DFT results

With r2SCAN meta-GGA, we obtain for an extra Pd atom in amorphous Ni55W45 (relaxed from the largest voids, mean over sites) (remark: not checked against measurements; a learned potential made the glass; other atoms move most in some hops) a solution energy at the easiest hop's saddle (against bulk Pd) of 2.37 eV.

With r2SCAN meta-GGA, we obtain for an additional antimony atom in the amorphous TiB2 matrix (relaxed from the largest voids, mean over sites) (remark: this method missed its lab check; a learned potential made the glass; an estimate, as the glass settled further at some sites; the glass settled further at some sites; other atoms move most in some hops; single hops understate the barrier to diffusion) a solution energy at the easiest hop's saddle (against bulk Sb) of 5.27 eV.

With RPBE on r2SCAN geometries, we obtain for an additional sodium atom in the amorphous Ta50Si20N30 matrix (relaxed from the largest voids, mean over sites) (remark: the same calculation in r2SCAN missed its lab check; a learned potential made the glass; some hops don't start from their lowest state; an estimate, as the glass settled further at some sites; single hops understate the barrier to diffusion) a solution energy at the easiest hop's saddle (against bulk Na) of 3.19 eV.

With PBEsol on r2SCAN geometries, we obtain for an extra La atom in amorphous Ni50Zr50 (relaxed from the largest voids, mean over sites) (remark: not checked against measurements; a learned potential made the glass; some hops end in hardly any well; other atoms move most in some hops) a solution energy at the easiest hop's saddle (against bulk La) of 2.48 eV.

Calculations on an additional zirconium atom in the amorphous Ru50Zr50 matrix (relaxed from the largest voids, mean over sites) with RPBE on r2SCAN geometries (remark: not checked against measurements; a learned potential made the glass; other atoms move most in some hops) yield a solution energy at the easiest hop's saddle (against bulk Zr) of 1.11 eV.

Calculations on an additional titanium atom in the amorphous Ti47N33O20 matrix (relaxed from the largest voids, mean over sites) with PBEsol on r2SCAN geometries (remark: the same calculation in r2SCAN missed its lab check; a learned potential made the glass; single hops understate the barrier to diffusion) yield a solution energy at the easiest hop's saddle (against bulk Ti) of 0.20 eV.

With r2SCAN meta-GGA, we obtain for an extra Au atom in amorphous Ta50C25N25 (relaxed from the largest voids, mean over sites) (remark: this method missed its lab check; a learned potential made the glass; other atoms move most in some hops; an estimate, as the glass settled further at some sites; single hops understate the barrier to diffusion) a solution energy at the easiest hop's saddle (against bulk Au) of 3.76 eV.

With r2SCAN meta-GGA, we obtain for an additional potassium atom in the amorphous Ni55W45 matrix (relaxed from the largest voids, mean over sites) (remark: not checked against measurements; a learned potential made the glass; other atoms move most in some hops) a solution energy at the easiest hop's saddle (against bulk K) of 7.56 eV.

With PBEsol on r2SCAN geometries, we obtain for an additional lanthanum atom in the amorphous NbN matrix (relaxed from the largest voids, mean over sites) (remark: the same calculation in r2SCAN missed its lab check; a learned potential made the glass; other atoms move most in some hops; an estimate, as the glass settled further at some sites; single hops understate the barrier to diffusion) a solution energy at the easiest hop's saddle (against bulk La) of 1.45 eV.

With r2SCAN meta-GGA, we obtain for an additional tungsten atom in the amorphous Cu50Zr50 matrix (relaxed from the largest voids, mean over sites) (remark: not checked against measurements; a learned potential made the glass; other atoms move most in some hops) a solution energy at the easiest hop's saddle (against bulk W) of 2.16 eV.

With RPBE on r2SCAN geometries, we obtain for an extra Na atom in amorphous Ta36Si14N50 (relaxed from the largest voids, mean over sites) (remark: the same calculation in r2SCAN missed its lab check; a learned potential made the glass; the glass settled further at some sites; an estimate, as the glass settled further at some sites; other atoms move most in some hops; single hops understate the barrier to diffusion) a solution energy at the easiest hop's saddle (against bulk Na) of 2.40 eV.

Calculations on an additional molybdenum atom in the amorphous TiB2 matrix (relaxed from the largest voids, mean over sites) with RPBE on r2SCAN geometries (remark: the same calculation in r2SCAN missed its lab check; a learned potential made the glass; the glass settled further at some sites; an estimate, as the glass settled further at some sites; single hops understate the barrier to diffusion) yield a solution energy at the easiest hop's saddle (against bulk Mo) of 1.76 eV.

With PBEsol on r2SCAN geometries, we obtain for an extra Mg atom in amorphous W2C (relaxed from the largest voids, mean over sites) (remark: the same calculation in r2SCAN missed its lab check; a learned potential made the glass; an estimate, as the glass settled further at some sites; single hops understate the barrier to diffusion) a solution energy at the easiest hop's saddle (against bulk Mg) of 3.99 eV.

Calculations on an additional platinum atom in the amorphous Ta36Si14N50 matrix (relaxed from the largest voids, mean over sites) with PBEsol on r2SCAN geometries (remark: the same calculation in r2SCAN missed its lab check; a learned potential made the glass; the glass settled further at some sites; an estimate, as the glass settled further at some sites; single hops understate the barrier to diffusion) yield a solution energy at the easiest hop's saddle (against bulk Pt) of 1.38 eV.

Calculations on an additional hafnium atom in the amorphous Pd80Si20 matrix (relaxed from the largest voids, mean over sites) with PBEsol on r2SCAN geometries (remark: not checked against measurements; a learned potential made the glass; other atoms move most in some hops) yield a solution energy at the easiest hop's saddle (against bulk Hf) of -0.48 eV.

With RPBE on r2SCAN geometries, we obtain for an additional zinc atom in the amorphous Ru70Ta30 matrix (relaxed from the largest voids, mean over sites) (remark: not checked against measurements; a learned potential made the glass; some hops end in hardly any well; other atoms move most in some hops) a solution energy at the easiest hop's saddle (against bulk Zn) of 1.49 eV.